First-principles data

When GdIr2Si2 in I4/mmm (-1% biaxial strain in the (001) plane) is calculated with HSEsol, the computed electronic band gap is 0.0 eV.